Calculations on the (001) YCu₄ surface (I4/mmm) (8.9 Å film) with HISS yield a computed VBM–CBM gap of 0.0 eV.

With rev-vdW-DF2, we obtain for the (001) La₂PtPd₂ surface (Immm) (12.1 Å film) a computed VBM–CBM gap of 0.0 eV.